Calculated properties

Q: What does PBE0-D3(BJ) give for the gas-phase reaction AlMe2(NHiPr) → AlMe2(NH2) + propene (remark: not checked against measurements)?
A: The reaction enthalpy at 298 K is 73.0 kJ/mol and the reaction entropy at 298 K and 1 bar is 169 J/(mol K).

Task: estimate the r2SCAN+rVV10 result for pyrrole adsorbed on Mo(110), with half a layer of O in threefold hollows (2×1) (associative (non-dissociative) adsorption at 0.89 nm⁻²) (remark: not checked against measurements).
Answer: adsorption energy (negative if bound) -1.05 eV

Q: What does r2SCAN+rVV10 give for the reaction [CH3O3S]* + MoCl5 → Cl* + [CH3O3S]MoCl4 at a full inhibitor layer of methanesulfonic acid (bound by MeSO3H + NH2* → CH3SO3* + NH3; 3.4 per nm²) on amorphous Si3N4 with surface densities of 4.3 NH2 and 4.3 NH per nm² (1.16 nm² of surface per supercell) (remark: not checked against measurements; its edge-sharing tetrahedra may be unusually reactive; one patch of a glass that a learned potential made; the slab has a lower form)?
A: The transition-state energy (relative to the separated reactants) is 1.43 eV, the activation barrier (from the adsorbed state) is 2.25 eV, the reaction energy (from the separated reactants to the adsorbed products) is -0.36 eV and the reaction energy (from the separated reactants to the separated products) is 0.57 eV.

Task: estimate the LAK with a full core hole on r2SCAN geometries result for an O atom (neighbours Ga at 1.90 Å (which has 4 O), Ga at 2.00 Å (5 O), In at 2.11 Å (5 O), Zn at 2.25 Å (5 O)) in InGaZnO4 (amorphous) (pristine, quenched model 3, 1 eV broadening, energies calibrated against the measured ZnO peak) (remark: such values missed their lab check; a learned potential made the glass).
Answer: onset of the O K-edge absorption (where the cross-section reaches 0.25 Mb) 532.49 eV, centroid of the O K-edge absorption (over 528 to 548 eV) 538.55 eV, peak energy of the O K-edge absorption (1st of 2 peaks) 534.2 eV and peak energy of the O K-edge absorption (2nd of 2 peaks) 537.7 eV